Simulation summary

Compound	Symmetry	Case	Theory	Remark	Energy of substitution [eV]
tetragonal yttrium bismuth oxide (YBiO₄)	I4₁/amd, no. 141	Pb_Y, substitution level 1/4	PBE	-	7.22
rhombohedral LiPF₆ (lithium hexafluorophosphate)	R3̄, no. 148	Sb_P, substitution level 1/4	r2SCAN	doubtful: two programs disagree under PBEsol	1.66